1. rhombohedral N2 Pt1 Ti1 (R-3m): DFT-PBE (remark: without LO-TO splitting) highest zone-center phonon frequency 494 cm-1
2. MnPtF6 (R-3): r²SCAN+rVV10 (remark: not the ground state) net magnetic moment 0.6 μB/atom